First-principles data

Q: What does DFT-r2SCAN give for a neutral In-on-As antisite in In3P2As [Pmm2] (24-atom cell, from the pure elements)?
A: The energy of formation is 2.48 eV.

Q: What does DFT-r2SCAN give for cubic Ag$_{4}$BrCl$_{3}$ [P-43m, No. 215]?
A: The average volume per atom is 27.7 Å^3/atom.

Task: estimate the PW91 result for rhombohedral iron(II) chloride (FeCl$_{2}$) [R-3m, No. 166].
Answer: electronic density of states near the Fermi level (within about 0.2 eV) 0.755 states/eV per atom, avg. Fermi velocity v$_{F}$ 1.651 10⁵ m/s, spin polarization near the Fermi level -100 % and maximum local spin moment 3.428 Bohr magnetons
In the lab, it shows an ordered moment of 4.5 μB (rhombohedral, for Fe, neutron diffraction).

Q: What does DFT-PBE give for a copper atom occupying a zirconium lattice site in monoclinic hafnium zirconate (HfZrO$_{4}$) [P2$_{1}$, No. 4] (1 of 4 replaced)?
A: The total magnetization of the cell is 1 Bohr magnetons and the maximum local spin moment is 0.365 Bohr magnetons.

Q: What does DFT-PBEsol give for HfVSi [P4/nmm]?
A: The electronic density of states near the Fermi level (within about 0.2 eV) is 0.454 states/eV per atom.

Task: estimate the DFT-PBE result for BSb [F-43m] (remark: doubtful).
Answer: static dielectric constant ε$_{0}$ 12.1

Task: estimate the DFT (LDA) result for an antimony atom occupying a germanium lattice site in monoclinic sodium metagermanate (Na$_{2}$GeO$_{3}$) [Cm, No. 8] (1 of 6 replaced).
Answer: total magnetization of the cell 0.926 Bohr magnetons and maximum local spin moment 0.169 Bohr magnetons

Task: estimate the DFT (LDA) result for a (10-10)-oriented surface of hexagonal Mn$_{3}$Ir intermetallic [P6$_{3}$/mmc, No. 194] (thickness t = 13.3 Å) (remark: doubtful: it includes the strain energy of another functional's geometry).
Answer: specific surface energy 3.31 J m⁻²

Task: estimate the DFT-PBEsol result for the (11-20) surface of Tl3AsSe3 [R3m] (9.8 Å film).
Answer: nearest-neighbor distance averaged over all atoms 2.663 Å, separation of the film's two opposite outermost atomic planes 8.553 Å and smallest interatomic separation 2.378 Å

Task: estimate the vdW-DF result for O substituting for N (next to 4 Sc) in InSc2N3 [P3m1] (16.7% O) (remark: doubtful: the moment doesn't fit the electron count, so bands are partly filled on this k-mesh).
Answer: total magnetization of the cell 0.846 Bohr magnetons and maximum local spin moment 0.456 Bohr magnetons

Q: What does GLLB-SC give for monoclinic InAl$_{2}$GaP$_{4}$ (indium aluminum gallium phosphide) [Cm, No. 8]?
A: The electron band mass is 0.27 m₀.

Q: What does DFT-PBE give for trigonal CoMnSeTe (11-20) [P3m1, No. 156] (thickness t = 8.0 Å) (remark: doubtful)?
A: The total magnetic moment per atom is 1.00 μ_B/atom.

Task: estimate the SCAN result for vacancy-ordered double perovskite cesium hexaiodotellurate (111) (thickness t = 13.4 Å).
Answer: EA 4.27 eV

Task: estimate the HSE06@PBE result for 2H-carborundum (10-10) [P6$_{3}$mc, No. 186] (10.6 Å thick hydrogen-passivated film).
Answer: calculated smallest direct gap 4.115 eV
In the lab, bulk SiC (cubic, F-43m) shows a smallest direct gap of 6.0 eV (300 K).

Q: What does DFT-PBE give for orthorhombic Hf$_{3}$ZrO$_{8}$ (hafnium zirconium oxide) [Immm, No. 71]?
A: The average volume per atom is 12.8 Å^3/atom.

Task: estimate the DFT-PBEsol result for a neutral silicon-site vacancy (site 1 of 2) in trigonal Ge$_{2}$Si [P3m1, No. 156] (24-site supercell, μ_Ge at the Ge-rich limit) (remark: doubtful: it includes the strain energy of another functional's geometry).
Answer: energy of formation 2.25 eV